Simulation summary

YRu2Zn2C (P4/mmm, no. 123); DFT-r2SCAN; unscreened intraband plasma energy 4.16 eV; smallest eigenvalue of the unscreened plasma frequency tensor 3.76 eV; lowest plasmon energy ħω_pl 15.11 eV; solar absorptance α_s (opaque) 46 %; luminous transmittance T_lum for a 10 nm thin film 26 %; energy width ΔE of the hyperbolic window 0.00 eV
Sr2Cu3ZnGe4 (P-4m2, no. 115); DFT-r2SCAN; unscreened intraband plasma energy 5.20 eV; smallest eigenvalue of the unscreened plasma frequency tensor 3.75 eV; lowest plasmon energy ħω_pl 13.79 eV; quasi-static Q_LSPR (−ε_1/ε_2) at 633 nm 0.68; solar absorptance α_s (opaque) 38 %; luminous transmittance T_lum for a 10 nm thin film 50 %
MoCrIr6 (P4/mmm, no. 123); DFT-r2SCAN; unscreened intraband plasma energy 6.13 eV; smallest eigenvalue of the unscreened plasma frequency tensor 6.06 eV; solar absorptance α_s (opaque) 32 %; luminous transmittance T_lum for a 10 nm thin film 8 %; energy width ΔE of the hyperbolic window 0.00 eV; average interband ε₂ between 800 and 2500 nm 53
La2Pd3Al (P63/mmc); DFT-r2SCAN; unscreened intraband plasma energy 2.86 eV; smallest eigenvalue of the unscreened plasma frequency tensor 2.31 eV; lowest plasmon energy ħω_pl 11.97 eV; quasi-static Q_LSPR (−ε_1/ε_2) at 633 nm 0.30; solar absorptance α_s (opaque) 39 %; luminous transmittance T_lum for a 10 nm thin film 24 %
HfGaSi (Cmcm, no. 63); DFT-r2SCAN; unscreened intraband plasma energy 5.14 eV; smallest eigenvalue of the unscreened plasma frequency tensor 4.21 eV; lowest plasmon energy ħω_pl 17.60 eV; solar absorptance α_s (opaque) 45 %; luminous transmittance T_lum for a 10 nm thin film 22 %; energy width ΔE of the hyperbolic window 0.00 eV
Ni3InGa2 (P6/mmm, no. 191); DFT-r2SCAN; unscreened intraband plasma energy 5.51 eV; smallest eigenvalue of the unscreened plasma frequency tensor 3.27 eV; lowest plasmon energy ħω_pl 14.02 eV; quasi-static Q_LSPR (−ε_1/ε_2) at 633 nm 0.58; solar absorptance α_s (opaque) 36 %; luminous transmittance T_lum for a 10 nm thin film 33 %
Mg2Ir2In (P4/mbm); DFT-r2SCAN; unscreened intraband plasma energy 3.97 eV; smallest eigenvalue of the unscreened plasma frequency tensor 2.51 eV; lowest plasmon energy ħω_pl 13.49 eV; solar absorptance α_s (opaque) 47 %; luminous transmittance T_lum for a 10 nm thin film 25 %; energy width ΔE of the hyperbolic window 0.46 eV
Ca2Ga3Sn (Cm); DFT-r2SCAN; unscreened intraband plasma energy 3.66 eV; smallest eigenvalue of the unscreened plasma frequency tensor 3.14 eV; lowest plasmon energy ħω_pl 13.05 eV; solar absorptance α_s (opaque) 41 %; luminous transmittance T_lum for a 10 nm thin film 17 %; energy width ΔE of the hyperbolic window 0.00 eV
SrLa2As3 (P-3m1, no. 164); r2SCAN+rVV10; unscreened intraband plasma energy 2.63 eV; smallest eigenvalue of the unscreened plasma frequency tensor 2.14 eV; lowest plasmon energy ħω_pl 10.49 eV; solar absorptance α_s (opaque) 66 %; luminous transmittance T_lum for a 10 nm thin film 63 %; energy width ΔE of the hyperbolic window 0.00 eV
MoFe2Ni (P4/mmm, no. 123); DFT-r2SCAN; unscreened intraband plasma energy 4.67 eV; smallest eigenvalue of the unscreened plasma frequency tensor 4.59 eV; lowest plasmon energy ħω_pl 15.87 eV; solar absorptance α_s (opaque) 35 %; luminous transmittance T_lum for a 10 nm thin film 9 %; energy width ΔE of the hyperbolic window 0.00 eV
ZrNiGa2 (Cmcm, no. 63); DFT-r2SCAN; unscreened intraband plasma energy 3.59 eV; smallest eigenvalue of the unscreened plasma frequency tensor 3.03 eV; lowest plasmon energy ħω_pl 16.44 eV; solar absorptance α_s (opaque) 47 %; luminous transmittance T_lum for a 10 nm thin film 23 %; energy width ΔE of the hyperbolic window 0.00 eV
Ca2RhIr3Sn4 (P-4m2, no. 115); DFT-r2SCAN; unscreened intraband plasma energy 3.59 eV; smallest eigenvalue of the unscreened plasma frequency tensor 2.29 eV; lowest plasmon energy ħω_pl 13.94 eV; quasi-static Q_LSPR (−ε_1/ε_2) at 633 nm 0.44; solar absorptance α_s (opaque) 39 %; luminous transmittance T_lum for a 10 nm thin film 32 %